half-Heusler YPdSb [F-43m]
functional: r2SCAN
atomic volume: 23.7 Å^3/atom

GeInTe [R-3m]
functional: LDA
lowest zone-centre optic mode frequency (negative when imaginary): 32.89 cm-1